Computed values

Calculations on H_i in a-Sn-Zn-O (Sn:Zn = 1:2) with HISS (remark: a learned potential made the glass; not checked against measurements; leaves out levels buried in the valence band; some of its traps are shallow in r2SCAN, and may ionise in a larger cell) yield a site-to-site scatter (1σ) of the occupied KS defect level, charge state -1, hydroxyl and two trapped electrons of 0.45 eV.